First-principles data

Crystal; System; Functional; Remark; Result
bare Ru(0001); "surface Ru atom (bonded to H and 9 Ru, and to Si of the adsorbate; 0.1 Å above the adsorbate-free surface's top heavy atom; one of 3 alike) beside the adsorbed product of the step SiH2* → SiH* + H* (earlier: SiH4 dissociates at its bond to H, then the fragment gives H to the face), coverage 0.99 per nm²"; r2SCAN+rVV10; "one H had left the Si atom beforehand, which the equation doesn't show; the product may have lower forms"; "d_Ru-H 1.83 Å; minimum Ru–Ru bond length 2.61 Å; largest bonded Ru–Ru distance 2.85 Å; length of the Ru-Si bond to the adsorbed species 2.33 Å"
a-InGaZnO4 (cooling rate 270 K/ps); "O atom (bonded to 2 In, 1 Ga and 1 Zn; 3.43 Å from the defect) at interstitial H (charge -1; as a hydroxyl; nearest metals In at 2.5 Å, In at 2.5 Å, In at 2.8 Å, Zn at 2.8 Å and In at 3.0 Å)"; LAK on r2SCAN geometries; "such values missed their lab check; a learned potential made the glass; metals trap two of the electrons, and in HSE06 such forms are almost never as stable as charge +1"; ¹⁷O quadrupole coupling C_Q (eQV_zz/h) -2.91 MHz